Computed values

* yttrium- and cerium-doped Pca2_1 ZrO2 with the two dopants on 12.5% and 6.25% of the cation sites respectively and 3.12% of the O sites vacant for charge compensation, unstressed, disorder represented by a single Zr26Y4Ce2O62 quasirandom cell: r2SCAN (remark: the polar phase is strongly distorted) average clamped static dielectric constant 29.1, clamped static relative permittivity along a (long axis) 23.4, clamped static relative permittivity along b 28.5, clamped static relative permittivity along the polar axis c 35.3
* tetragonal (P42/nmc) Hf0.5Zr0.5O2 with Co on 9.38% of the cation sites and compensating vacancies on 4.69% of the O sites, stress-free, one quasi-random Zr15Hf14Co3O61 cell: r²SCAN+rVV10 (remark: this method missed its lab check) energy difference from the polar Pca2_1 phase, E − E(Pca2_1) -23.3 meV per formula unit
* β-Si3N4(0001) substrate with reactive-site densities of 6.0 NH2/nm² and 6.0 NH/nm², reaction N-H* + SiH(NMe2)3 → N-SiH(NMe2)2* + HNMe2 (first ligand exchange), 1.50 nm² surface cell: r²SCAN+rVV10 transition-state interatomic distance of the H–N bond made in the reaction 1.24 Å, transition-state interatomic distance of the Si–N bond made in the reaction 2.12 Å, R(N-H) in the transition-state geometry, bond broken 1.36 Å, R(Si-N) in the transition-state geometry, bond broken 1.90 Å, lower-bound estimate of the transition structure's imaginary frequency 1140 cm⁻¹
* theta-Al2O3, substitutional fluorine impurity at the oxygen site, charge 0, spin 1/2, on the O site with 3 Al at a mean 1.79 Å, about Cs symmetry, nucleus: O with 4 Al at 1.80 to 1.99 Å, 1.8 Å from the atom with the most spin, mean of 2 alike: HSE06 (remark: this charge is never the stable one) oxygen-17 hyperfine interaction tensor eigenvalue closest to zero -58.3 MHz, ¹⁷O HFC principal value Aii (second largest in magnitude) -58.6 MHz, ¹⁷O A-tensor eigenvalue of largest magnitude -76.9 MHz, core spin-polarisation contribution to A_iso(¹⁷O) 3.71 MHz
* near-interfacial V_O in an amorphous ZrO2/Al2O3 bilayer, both layers amorphous, layer: amorphous Al2O3, distance from interface 2: 3.1 Å, bonded atoms: 3 Al: HSE06 (remark: one site in one model; this method missed its lab check) A_iso(27Al) of the atom with the highest spin population, q = +1 534.9 MHz
* CoSi2 (Fm-3m), off-center Nb_Co: PBEsol + defect scattering theory (remark: not checked against measurements) residual resistivity per atomic percent in the dilute limit 18.9 μΩ cm per at.%
* zinc-blende GeSi (F-43m), La on Ge's site, ordered model, charge -1, La relaxed off the site, like an interstitial beside a vacancy, no free-carrier scattering, 1e20 defects/cm³: PBEsol (partly with r²SCAN force constants) + T-matrix and Boltzmann transport (remark: the same calculation in r2SCAN missed its lab check on dopants that give free carriers; from a small supercell, whose images affect the defect strongly; the real, disordered material conducts heat much less well; rough, as an atom is too loosely held to be harmonic) mean phonon scattering rate at 0.5 THz due solely to defect-induced IFC changes 0.27 ns⁻¹, mean phonon scattering rate at 1 THz due solely to defect-induced IFC changes 86 ns⁻¹, mean phonon scattering rate at 1.5 THz due solely to defect-induced IFC changes 120 ns⁻¹, mean phonon scattering rate at 2 THz due solely to defect-induced IFC changes 170 ns⁻¹, mean phonon scattering rate at 3 THz due solely to defect-induced IFC changes 130 ns⁻¹, mean phonon scattering rate at 4 THz due solely to defect-induced IFC changes 140 ns⁻¹
* gaseous Zr(NH2)(NMe2)2⁻, singlet, anion of: amidobis(dimethylamido)zirconium: ωB97X-D3(BJ) Zr(center)–N(ligand) distance 2.083 Å, N-Zr-N bond angle (min.) 118 °, widest N–Zr–N angle 121 °
* Si dangling bond (backed by two Si and one O) near the interface of SiO2 on Si(001) under 1.5% biaxial tension, 0.7 Å into the Si from interface 2, total charge 0, reaction: Si• + H2 → Si-H + H: LC-ωPBE + transition-state theory with a kT/h prefactor (remark: one path at one site in one model; the released atom ends up bonded, not free; the same calculation in HSE06 missed its lab check) lg(kf/s⁻¹), ZPE-corrected, at 125 °C 4.3, lg(kf/s⁻¹), ZPE-corrected, at 400 °C 8.1
* amorphous indium gallium zinc oxide with an atomic ratio of In:Ga:Zn = 2:1:1, O atom (bonded to 2 In, 1 Ga and 1 Zn; 3.34 Å from the defect) at an O vacancy holding one H (charge +1; as H on metal; the missing O was bonded to 2 Ga and 1 Zn; nearest metals Ga at 1.9 Å, Zn at 1.9 Å, Ga at 2.4 Å, Ga at 2.4 Å and Ga at 3.4 Å): r2SCAN (remark: not checked against measurements; a learned potential made the glass; without the cell's charged background, about 0.2 eV higher per unit of positive charge; with the core hole its sign may differ) initial-state O 1s core-level shift (CLS) from the mean O binding energy in the defect-free film 0.30 eV, initial-state ΔBE(O 1s) vs. the same atom without the defect 0.18 eV
* substitutional nitrogen (N_O) with additional hydrogen near the a-Al2O3/a-InGaZnO4 heterointerface, at a depth of 2.7 Å in amorphous InGaZnO4 from interface 2: r2SCAN (remark: one site in one model; its depth differs with its charge; this method missed its lab check) bond length O-H (q = +3) 1.022 Å, harmonic O-H stretching-mode wavenumber (q = +3) 2616 cm⁻¹, harmonic O–D stretching frequency, charge state +3 1904 cm⁻¹, anharmonic ν(O-D), q = +3 1571 cm⁻¹
* the fourth transition state in the aqueous cleavage of the Si-N bond of Si(NH2)2(OH)-NHSiH3 (a cluster model of silicon nitride) by H2SO4, 3 further explicit waters, etchant at 1 mol/L, its parts already together, associative path; at this point: H transfer: B3LYP-D4/C-PCM distance between the central Si and the leaving N 1.798 Å, magnitude of the imaginary frequency ν‡ 934 cm⁻¹
* a-InGaZnO4 (low density, 5.24 g/cc), O atom (bonded to 1 Ga and 2 Zn at 1.81 to 1.93 Å), undefected host, quenched structure no. 1: r2SCAN (remark: such values missed their lab check; a learned potential made the glass) oxygen-17 quadrupolar coupling C_Q 5.86 MHz, electric field gradient asymmetry parameter 0.50
* one Pt atom filling a monovacancy 4.6 Å beneath the Mo(100) surface: rev-vdW-DF2 z(Pt) − z(top atoms of clean surface) -4.62 Å, deviation of the platinum atom from the regular lattice position 0.02 Å, shortest Pt–Mo distance 2.77 Å, Bader net atomic charge Q(Pt) -1.22 e, maximum host-atom displacement 0.08 Å
* H-capped Si0.25Ge0.75(001)-2×1, reaction H* + H* → H2(g) (recombinative desorption) at the two atoms of one dimer (Si-H and Si-H), 2.51 nm² surface cell: transition-state theory on RPBE//r²SCAN+rVV10 (remark: r2SCAN+rVV10 missed its lab check on barriers; one random arrangement of the alloy) base-10 logarithm of the barrier-crossing rate constant in s⁻¹ at 300 °C -7.5, base-10 logarithm of the barrier-crossing rate constant in s⁻¹ at 400 °C -4.4, base-10 logarithm of the barrier-crossing rate constant in s⁻¹ at 500 °C -2.1
* the reaction PtO2* → PtO* + O* on Pt(111): optB88-vdW//rev-vdW-DF2 (remark: this method puts whole depositions too far uphill) surface reaction energy ΔE, each adsorbate in its own cell 0.17 eV
* single W_Si defect 0.5 Å beneath the Si-terminated t-WSi2(112) surface: rev-vdW-DF2 (remark: this method missed its lab check on pure metals) reaction energy ΔE for host + W(s) → W-substituted host + Si(s) 2.09 eV, E_segr from a like site at 4.4 Å depth to this site (negative if exothermic) -0.20 eV
* tetragonal (P42/nmc) Hf0.5Zr0.5O2 doped with 6.25 at.% Si (cation basis), coherent with the (111) plane of the polar phase at +2% biaxial strain, in its own most stable orientation, one SQS supercell (Hf15Zr15Si2O64): r2SCAN (remark: the same calculation in r2SCAN+rVV10 missed its lab check; the tetragonal cell is distorted, and is tetragonal only on average) energy relative to the monoclinic film -40.0 meV per formula unit
* wurtzite GaN, interstitial rhodium, net spin moment: 1 μB for charge +2, 2 μB for charge +1: r2SCAN (remark: such values missed their lab check) lattice relaxation energy in charge state +2, starting from the relaxed structure of charge state +1 0.73 eV, Huang–Rhys S of the final charge state +2 after a vertical transition at the geometry of charge state +1 22, effective phonon energy at charge +2, +2/+1 configuration coordinate 28 meV, lattice relaxation energy in charge state +1, starting from the relaxed structure of charge state +2 0.77 eV, Huang–Rhys S of the final charge state +1 after a vertical transition at the geometry of charge state +2 25, effective phonon energy at charge +1, +2/+1 configuration coordinate 27 meV
* CH3CCH* → CH3CC* + H* on the Si-terminated tetragonal MoSi2(112) surface: optB88-vdW//rev-vdW-DF2 (remark: the same calculation in rev-vdW-DF2 missed its lab check) ETS − EIS, with the adsorbed reactant as initial state 0.99 eV, transition-state energy relative to the gas-phase reactant -1.13 eV
* amorphous In-Ga-Zn oxide (In:Ga:Zn = 1:1:4), O atom (bonded to 4 Zn; 3.42 Å from the defect) at an O vacancy (charge +2; the missing O was bonded to 1 In, 1 Ga and 2 Zn; nearest metals Zn at 1.7 Å, Zn at 2.1 Å, Ga at 2.3 Å, In at 2.7 Å and Zn at 3.1 Å): HSE06 on r²SCAN geometries (remark: such values missed their lab check; a learned potential made the glass) oxygen-17 quadrupolar coupling C_Q 2.60 MHz
* 3C-CSi, substitutional silver impurity at the carbon site, charge state +3, free-carrier scattering neglected, defect concentration 1 × 10²⁰ cm⁻³: r²SCAN + T-matrix and Boltzmann transport (remark: this method missed its lab check on dopants that give free carriers) κ_lat at room temperature with the defects modeled as pure mass disorder 202 W/m·K
* the gas-phase abstraction TaCl5 + SiCl3 → TaCl4 + SiCl4: collision theory for hard spheres 5 Å across (remark: not checked against measurements; no saddle was found, and the real rate may be far lower) decadic logarithm of an upper limit on the reaction rate constant in cm³ per molecule per second at 100 °C in the high-pressure limit -9.7, decadic logarithm of an upper limit on the reaction rate constant in cm³ per molecule per second at 200 °C in the high-pressure limit -9.6, decadic logarithm of an upper limit on the reaction rate constant in cm³ per molecule per second at 300 °C in the high-pressure limit -9.6, decadic logarithm of an upper limit on the reaction rate constant in cm³ per molecule per second at 400 °C in the high-pressure limit -9.5
* non-crystalline SiO2 with 4.1 surface OH groups per square nanometer, reaction O-H* + AlMe2(OiPr) → O-AlMe2* + iPrOH (AlMe2(OiPr) = isopropoxodimethylaluminium) at a full inhibitor layer of (dimethylamino)trimethylsilane (bound by SiMe3(NMe2) + H* → SiC3H9* + C2H7N; 2.8 per nm²), 1.45 nm² supercell: optB88-vdW//r²SCAN+rVV10 (remark: not checked against measurements; one patch of a glass that a learned potential made; the slab has a lower form) transition-state energy referenced to the reactants at infinite separation -0.01 eV, activation barrier from the adsorbed state 0.81 eV, reaction energy with the products still adsorbed, referenced to the separated reactants -0.65 eV, overall energy change of reaction from isolated reactants to isolated products -0.37 eV
* antipolar Pbca phase of ZrO2 with Ni substituted on 6.25% of the cation sites and 3.12% of the O sites vacant for charge compensation, unstressed, disorder represented by a single Zr30Ni2O62 quasirandom cell: HSE06 on r²SCAN+rVV10 geometries (remark: not checked against measurements) theoretical bandgap energy (counting any defect levels) 4.42 eV
* one Cu atom filling a monovacancy 4.6 Å beneath the W(100) surface: BEEF-vdW on rescaled rev-vdW-DF2 geometries (remark: the same calculation in rev-vdW-DF2 missed its lab check on pure metals) reaction energy ΔE for host + Cu(s) → Cu-substituted host + W(s) 1.69 eV
* baddeleyite-type HfO2, interstitial carbon, net spin moment: 1 μB for charge -3, 0 μB for charge -4, metastable defect configuration for charge -3: r2SCAN (remark: one charge is never the lowest (negative U); the same atoms are lower as another defect; the host also self-traps holes; such barriers missed their lab check, and real ones can be far lower) non-radiative hole-capture barrier by Marcus theory, starting from charge state -4 0.79 eV
* bare Ir(111), Mo atom (bonded to 5 Cl, and to 3 Ir of the surface) of intact adsorbed MoCl5, coverage 0.98 per nm²: r²SCAN on r²SCAN+rVV10 geometries (remark: may be in another magnetic state) Bader charge on Mo in the ground state 1.62 e, QTAIM charge of Mo in the presence of the core hole, including the hole's charge 1.17 e, adsorbate's uptake of Bader electrons in response to core ionisation (overstates the charge transfer) 1.25
* Si(111), with one H on each top Si atom, after adsorbing 1.7 HCl per nm², removal of one surface atom as SiCl2(g), 1.15 nm² cell: r²SCAN+rVV10 (remark: not checked against measurements; a rebuilt layer, which a real surface needn't reach; an upper bound) removal energy at the easiest site found, with any ligands taken from the surface 4.72 eV
* the gas-phase dissociative ionization e⁻ + Ni(PH3) → Ni⁺ + PH3 + 2 e⁻: ωB97M-V//ωB97X-D3(BJ) (remark: not checked against measurements; unsure, as CCSD(T) disagrees) 0 K thermochemical limit for the reaction 8.26 eV
* free pair of neutral bromine and tin atoms, lowest state found, impact parameter b = 0, vs. Ecm: scalar-relativistic PBE0 (remark: not checked against measurements) r_min at 1000 eV 0.672 Å, r_min at 3000 eV 0.4739 Å
* diamond-cubic Ge (Fd-3m), defect pair of a phosphorus substitutional and an aluminum substitutional, at the measured lattice, charge 0, atom: Ge with 3 Ge at 2.44 to 2.45 Å and 1 Al at 2.45 Å, 2.5 Å from the defect: HSE06 ΔSCF on r²SCAN geometries (remark: such values missed their lab check; one k-point can split like atoms by about 0.3 eV) Ge 2p binding energy shift with respect to the pristine bulk -0.38 eV